Simulation summary

Compound  Symmetry  Theory  Average electron effective mass [m0]
Ca2ZnO3  P-3m1, No. 164  DFT (PBEsol)  0.38
YLiSTe  R-3m  HSE12  1.05